| Formula | Case | Method | Remark | d_SAM (top uncoated-surface atom to top adsorbate atom, excl. H) [Å] |
|---|---|---|---|---|
| clean β-Ga₂O₃ (010) surface | ordered monolayer of the carboxylic acid C9H18O2 (R-COOH → RCOO* + H*, R = octyl, H* on a surface anion), 2-molecule cell, 2.91 molecules/nm² | rev-vdW-DF2 | this kind of calculation missed its lab check | 7.5 |
| bare ZrN(100) | ordered monolayer of the phosphonic acid C8H19O3P (R-PO(OH)2 → RPO3H* + ½ H2, R = octyl), 3.18 molecules per nm², 1 per cell | rev-vdW-DF2 | this kind of calculation missed its lab check | 9.1 |
| Cu(110) (clean surface) | ordered monolayer of the carboxylic acid C13H26O2 (R-COOH → RCOO* + ½ H2, R = dodecyl), 2-molecule cell, 4.46 molecules/nm² | rev-vdW-DF2 | this kind of calculation missed its lab check | 14.6 |
| bare rutile SnO₂(110) | ordered monolayer of the phosphonic acid C12H11O3P (R-PO(OH)2 → RPO3H* + H*, R = biphenyl-4-yl, H* on a surface anion), 2-molecule cell, 4.66 molecules/nm² | rev-vdW-DF2 | this kind of calculation missed its lab check; sensitive to the slab's thickness; not every molecule is bonded to the surface; protons moved, so the layer isn't quite the equation's product | 10.7 |
| pristine (0001) surface of hexagonal La₂O₃ | ordered monolayer of the phosphonic acid C18H39O3P (R-PO(OH)2 → RPO3H* + H*, R = octadecyl, H* on a surface anion), 2-molecule cell, 3.74 molecules/nm² | rev-vdW-DF2 | this kind of calculation missed its lab check; protons moved, so the layer isn't quite the equation's product; includes a rearrangement of the surface | 17.3 |
| Al₂O₃(0001) (α phase, clean surface) | ordered monolayer of the phosphonic acid C6H2F5O3P (R-PO(OH)2 → RPO3H* + H*, R = pentafluorophenyl, H* on a surface anion), 2-molecule cell, 2.04 molecules/nm² | rev-vdW-DF2 | this kind of calculation missed its lab check; protons moved, so the layer isn't quite the equation's product; includes a rearrangement of the surface | 8.5 |
| bare GaN(10-10) | ordered monolayer of the carboxylic acid C7H5F9O2 (R-COOH → RCOO* + H*, R = 1H,1H,2H,2H-perfluorohexyl, H* on a surface anion), 3.04 molecules per nm², 1 per cell | rev-vdW-DF2 | this kind of calculation missed its lab check | 8.4 |
| pristine (10-10) surface of wurtzite ZnO | ordered monolayer of the sulfonic acid C6H6O3S (R-SO3H → RSO3* + H*, R = phenyl, H* on a surface anion), 2-molecule cell, 2.39 molecules/nm² | rev-vdW-DF2 | this kind of calculation missed its lab check | 5.2 |
| bare Ir(111) | ordered monolayer of the carboxylic acid C7H6O2 (R-COOH → RCOO* + ½ H2, R = phenyl), 5.24 molecules per nm², 2 per cell | rev-vdW-DF2 | this kind of calculation missed its lab check | 7.0 |
| Ag(111) (clean surface) | ordered monolayer of the thiol C11H25NS (R-SH → RS* + ½ H2, R = 11-aminoundecyl), 2-molecule cell, 5.56 molecules/nm² | rev-vdW-DF2 | this kind of calculation missed its lab check; without the metal adatoms that real thiolates bind | 16.8 |
| Ni(111) (clean surface) | ordered monolayer of the sulfonic acid C12H26O3S (R-SO3H → RSO3* + ½ H2, R = dodecyl), 1-molecule cell, 3.21 molecules/nm² | rev-vdW-DF2 | this kind of calculation missed its lab check | 11.5 |
| bare (100)-oriented MgO surface | ordered monolayer of the sulfonic acid C4H10O3S (R-SO3H → RSO3* + H*, R = butyl, H* on a surface anion), 2-molecule cell, 3.25 molecules/nm² | rev-vdW-DF2 | this kind of calculation missed its lab check | 5.9 |
| bare Al(111) | ordered monolayer of the carboxylic acid C8H8O2 (R-COOH → RCOO* + ½ H2, R = benzyl), 4.15 molecules per nm², 2 per cell | rev-vdW-DF2 | this kind of calculation missed its lab check | 6.9 |
| Rh(111) (clean surface) | ordered monolayer of the thiol C12H23F3S (R-SH → RS* + ½ H2, R = 12,12,12-trifluorododecyl), 1-molecule cell, 4.02 molecules/nm² | rev-vdW-DF2 | this kind of calculation missed its lab check | 14.0 |